Computed values

the gas-phase protolysis ZrF4 + CH3CH(CH3)OH → Zr(CH3CH(CH3)O)F3 + HF was studied in PBE0-D3(BJ)//ωB97X-D3(BJ) (remark: the same calculation in ωB97M-V missed its lab check on activation energies; the saddle lies below the separated products), where its activation enthalpy at 298 K (from separated reactants, singlet path) equals -11.3 kJ/mol.

Within harmonic transition-state theory on r²SCAN+rVV10//rev-vdW-DF2, the surface reaction N2H4(ads) → 2 NH2(ads) on Rh(111) with PF3 preadsorbed at a coverage of 3.0 nm⁻² (1.01 nm² cell) (remark: the same calculation in rev-vdW-DF2 missed its lab check on clean surfaces' barriers; the slab's lower magnetic state isn't used) is found to have a log10 of the forward rate constant in s⁻¹ (200 °C) of 8.1, a log10 of the forward rate constant in s⁻¹ (300 °C) of 9.0, a log10 of the forward rate constant in s⁻¹ (400 °C) of 9.7 and a log10 of the backward rate constant in s⁻¹ (300 °C, per site at unit coverages) of -3.0.

Within r²SCAN ΔSCF on HSE06 geometries, an added Zn atom (bonded to 4 O at 1.92 to 2.00 Å; 5.2 Å into the amorphous Al2O3 from the interface) at Zn on Al's site (charge -1; 5.2 Å into the amorphous Al2O3 from the interface) in a stack of a-Al2O3/a-InGaZn4O7 stack (remark: atoms' shifts narrowly missed their lab check; one small model of the interface) is found to have a core-level Zn 2p3/2 binding energy (on a scale that puts the mean O 1s line of the amorphous Al2O3 at 531 eV, calibrated to one measured line of each element) of 1021.31 eV.

Within r2SCAN meta-GGA, diffusion of F along the (10-12)[1-210] symmetric tilt GB in hcp Ru (remark: this method missed its lab check) is found to have a segregation energy from its most stable site in bulk Ru (negative if bound) of -1.14 eV.